Computed values

Formula	Space group	Case	Method	Result
CaZn2AlSi(010) slab	Imm2, orthorhombic	12.3 Å thick film	hybrid DFT (HSE06)	work function 3.78 eV
V2MnPd6	C2/m, monoclinic	-	SevenNet-l3i5 (machine-learned potential)	shear modulus (Hill average) 39.81 GPa; Young's modulus (Hill average) 108.7 GPa; Poisson's ratio (Hill average) 0.365; longitudinal speed of sound in a polycrystal 4.324 km/s; transverse speed of sound in a polycrystal 1.992 km/s; elastic Debye temperature 273.2 K
AgTeCl6	Fm-3m, cubic	-	DFT (PBEsol)	density of states within about 0.4 eV of the Fermi level 0.158 states/eV per atom
Zr2Se(11-20) slab	P6_3/mmc, hexagonal	5.2 Å thick film	hybrid DFT (HSE06)	theoretical band gap 0.00 eV